* non-polar orthorhombic (Pbcn) HfO2 with Al on 6.25% of the cation sites and compensating vacancies on 1.56% of the O sites, clamped to the polar phase's (111) plane at +1% biaxial strain, in its own lowest orientation, one quasi-random Hf30Al2O63 cell: r2SCAN+rVV10 (remark: not checked against measurements) shortest pseudocubic lattice parameter 4.969 Å, intermediate pseudo-cubic cell parameter 5.129 Å, largest pseudocubic lattice parameter 5.483 Å
* antipolar orthorhombic (Pbca) Hf0.5Zr0.5O2 with Mn on 3.12% of the cation sites and compensating vacancies on 1.56% of the O sites, stress-free, one quasi-random Zr16Hf15MnO63 cell: DFT-LDA (remark: not checked against measurements) shortest pseudocubic lattice parameter 4.965 Å, intermediate pseudo-cubic cell parameter 5.028 Å, largest pseudocubic lattice parameter 5.190 Å
* t-Hf0.5Zr0.5O2 (space group P42/nmc) co-doped with 6.25% Gd and 3.12% Ti on cation sites plus 1.56% compensating V_O per O site, cell and ions relaxed to zero stress, single Zr15Hf14Gd2TiO63 SQS cell: r2SCAN+rVV10 (remark: not checked against measurements) shortest pseudocubic lattice parameter 5.087 Å, intermediate pseudo-cubic cell parameter 5.088 Å, largest pseudocubic lattice parameter 5.167 Å
* t-phase (P42/nmc) ZrO2 with 12.5% Ce substitution on the cation sublattice in a clustered, adjacent-site configuration, σ = 0, Zr28Ce4O64 supercell: r2SCAN+rVV10 shortest pseudocubic lattice parameter 5.126 Å, intermediate pseudo-cubic cell parameter 5.126 Å, largest pseudocubic lattice parameter 5.237 Å
* tetragonal (P42/nmc) phase of HfO2 with cation-site Gd on 6.25% of cation sites and anion-site F on 3.12% of anion sites, cell and ions relaxed to zero stress, single Hf30Gd2O62F2 SQS cell: DFT-LDA (remark: not checked against measurements; the tetragonal cell is distorted, and is tetragonal only on average) shortest pseudocubic lattice parameter 5.037 Å, intermediate pseudo-cubic cell parameter 5.047 Å, largest pseudocubic lattice parameter 5.125 Å
* Ce-doped monoclinic ZrO2 (P21/c) with 9.38% of cation sites substituted, cell and ions relaxed to zero stress, single Zr29Ce3O64 SQS cell: HSE (remark: not checked against measurements) shortest pseudocubic lattice parameter 5.193 Å, intermediate pseudo-cubic cell parameter 5.214 Å, largest pseudocubic lattice parameter 5.370 Å
* antipolar orthorhombic (Pbca) ZrO2 with Sn on 6.25% of the cation sites, stress-free, one quasi-random Zr30Sn2O64 cell: r²SCAN (remark: not checked against measurements) shortest pseudocubic lattice parameter 5.043 Å, intermediate pseudo-cubic cell parameter 5.096 Å, largest pseudocubic lattice parameter 5.265 Å
* Mn:ZrO2 in the antipolar Pbca phase, 6.25 cation% Mn, with compensating V_O on 3.12% of O sites, cell and ions relaxed to zero stress, single Zr30Mn2O62 SQS cell: GGA-PBEsol (remark: not checked against measurements) shortest pseudocubic lattice parameter 5.014 Å, intermediate pseudo-cubic cell parameter 5.093 Å, largest pseudocubic lattice parameter 5.240 Å